Calculations on an Y_Al-Ti_Al pair in 2H-AlN (charge -1, spin 1, about Cs symmetry, nucleus: Al with 4 N at 1.83 to 1.91 Å, 3.17 Å from the atom with the most spin, mean of 2 alike) with r²SCAN on HSE06 geometries yield a ²⁷Al quadrupolar coupling constant of -3.69 MHz and a net spin within the atom's Voronoi cell of 0.010 electrons. Calculations on a V_Al-Hf_Al pair in α-Al2O3 (charge -1, spin 1/2, about C1 symmetry, nucleus: Al with 6 O at 1.84 to 1.99 Å, 1.99 Å from the atom with the most spin) with r²SCAN on HSE06 geometries yield a ²⁷Al quadrupolar coupling constant of 4.26 MHz and a net spin within the atom's Voronoi cell of -0.006 electrons.